Formula  Space group  expt.  Functional  Result
Sc3CBi  Pm-3m  -  r2SCAN  minimum over directions of the r2SCAN phonon-limited resistivity ρ at 300 K 34.77 micro-ohm cm; maximum-to-minimum directional resistivity ratio from the r²SCAN functional 1; Ziman resistivity ρ_e-ph at T = 77 K (r²SCAN) 5.02 micro-ohm cm; temperature coefficient of resistivity (TCR) due to electron-phonon scattering at 300 K, calculated with r2SCAN 0.382 % per K; electron transport lifetime τ_tr at 300 K (Drude model, r2SCAN) 8.0 fs; r2SCAN plasma frequency 4.19 eV
Y3Ni3C2  No. 115  -  r2SCAN  mass density 5.92 g/cm³; decomposition energy (negative if stable) 53 meV per atom; cohesive energy (E_coh) 5.59 eV atom⁻¹; DOS at E_F 0.30 per eV per atom
rock-salt silver(I) bromide  -  -  a fit to the RPA's screening (on r²SCAN's bands)  inverse range of the dielectric screening 1.30 Å⁻¹
zirconium nitride bromide (ZrNBr)  No. 59  -  r²SCAN+D4  smallest principal effective mass of holes 0.41 m_e; largest principal effective mass of holes 14.75 m_e; energy separation between the highest and second-highest valence bands at the VBM k-point 0.50 eV; hole effective mass averaged in the layer plane 0.57 m_e
cubic barium tin oxide  No. 221  smallest direct gap = 3.5 eV (cubic perovskite, approximate)  evGW0 from r²SCAN  minimum vertical QP gap in eigenvalue-only self-consistent GW with fixed W (evGW0) 3.64 eV
LaSiI  No. 164  -  r²SCAN+rVV10  atomic volume 30.5 A^3/atom
Ba3HfSiSe7  P63  -  r²SCAN+rVV10  atomic volume 30.9 A^3/atom
orthorhombic germanium monosulfide  -  -  r²SCAN+rVV10  magnetization M 0.00 Bohr magnetons per atom
FeB-type lanthanum monosilicide  -  -  r2SCAN  spin polarization of the current (negative for minority spin) 0.0 %
Mo3Se2S4  No. 63  -  r²SCAN+rVV10 with independent particles and HSE06's gap, at long wavelengths  static birefringence Δn (IPA) 0.757; n(0) (IPA) 3.48
tetragonal Na3PS4  P-421c  -  r²SCAN, of the electrons alone, at long wavelengths  double refraction 0.012; refractive index 1.984
Mg3AsP  No. 148  -  r²SCAN+rVV10  E_form -0.73 eV atom⁻¹
CsGaH3  No. 12  -  r2SCAN  mass density 2.98 g/cm³; decomposition energy (negative if stable) 8 meV per atom; cohesive energy (E_coh) 2.39 eV atom⁻¹
zirconium fluoride (ZrF4)  No. 14  ZrF4 (monoclinic, C2/c): formation enthalpy = -1911.3 kJ/mol, or -3.9619 eV/atom (298 K)  r2SCAN  E_form -4.04 eV atom⁻¹
RbIr2Sb2  No. 139  -  PBEsol  logarithmic average phonon frequency ω_log 9.1 meV; defect-free London length λ_L 75 nm; intrinsic coherence length ξ_0 3342 nm; λ⟨ω²⟩ 49 meV²
bismuth tetratitanate (Bi2Ti4O11)  No. 15  optical gap = 3.24 eV (monoclinic, powder, UV-Vis diffuse reflectance), density = 6.1 g/cm³ (single crystal, pycnometric)  HSE06  computed min. direct gap 3.97 eV; computed band gap including spin-orbit coupling 3.65 eV; mass density 6.26 g/cm³; decomposition energy (negative if stable) -3 meV per atom